compound & case & functional & remark & Bader charge of the reacting H atom at the transition state [e] & Bader charge of the reacting W atom at the transition state [e] & Bader charge of the reacting F atom at the transition state [e] \\
\hline
NH$_{2}$/NH-terminated β-Si$_{3}$N$_{4}$(0001) (6.0 and 6.0 nm⁻², respectively) & reaction Si-N-H* + WF6 → Si-N-WF5* + HF (next cycle's ligand exchange; following N-H* + SiCl4 → N-SiCl3* + HCl and then N-SiCl3* + NH3 → N-SiCl2(NH2)* + HCl and then N-SiCl2(NH2)* + NH3 → N-SiCl(NH2)2* + HCl and then N-SiCl(NH2)2* + NH3 → N-Si(NH2)3* + HCl; the grafted Si is bonded to one NH of the surface), in-plane supercell area of 1.50 nm² & r2SCAN+rVV10 & charges from the smooth valence density & 0.62 & 3.24 & -0.75 \\